r2SCAN meta-GGA run on Cd2Ta2O7 (Fd-3m), (111) surface (remark: may be polar) finished: surface energy = 2.01 J/m²
rev-vdW-DF2 run on niobium telluride (NbTe3) (P2_1/m, #11), (201) slab finished: surface energy = 0.19 J/m²
r²SCAN+rVV10 run on ZrCu4Ag intermetallic (F-43m, #216), (111) slab finished: surface energy = 2.05 J/m²
r2SCAN meta-GGA run on lanthanum yttrium sulfide (P2_1/m, #11), (100) slab finished: surface energy = 0.76 J/m²
r2SCAN meta-GGA run on Bi16SiO19(SO3)7 (P1, #1), (1-10) slab finished: surface energy = 0.46 J/m²
r²SCAN+rVV10 run on yttrium tritelluride (Cmcm, #63), (010) slab finished: surface energy = 0.19 J/m²
r²SCAN+rVV10 run on La2GeS (R-3m, #166), (10-17) slab finished: surface energy = 0.97 J/m²
r²SCAN+rVV10 run on Cu2CdSnTeS3 (Cm, #8), (001) slab finished: surface energy = 0.43 J/m²
r2SCAN meta-GGA run on Pb5Zr4TiO15 (Cm), (110) surface (remark: perhaps lowered by a distortion) finished: surface energy = 1.00 J/m²
r2SCAN meta-GGA run on silicon oxide phosphate (R-3, #148), (0001) slab finished: surface energy = 1.39 J/m²
r2SCAN meta-GGA run on cadmium zinc oxide (Cd2ZnO3) (Cmc2_1, #36), (010) slab finished: surface energy = 0.96 J/m²
r2SCAN meta-GGA run on In4SiS4 (Pa-3, #205), (100) slab (remark: may be polar) finished: surface energy = 0.69 J/m²
r²SCAN+rVV10 run on Ti4N5 (I4/m), (001) surface finished: surface energy = 1.54 J/m²
r2SCAN meta-GGA run on La2IrCu3 intermetallic (R-3m, #166), (01-15) slab finished: surface energy = 0.98 J/m²
r²SCAN+rVV10 run on strontium indium arsenide (SrIn2As2) (P6_3/mmc, #194), (0001) slab finished: surface energy = 1.00 J/m²
r2SCAN meta-GGA run on Ag6Au3Cd2 intermetallic (P-1, #2), (-112) slab finished: surface energy = 0.86 J/m²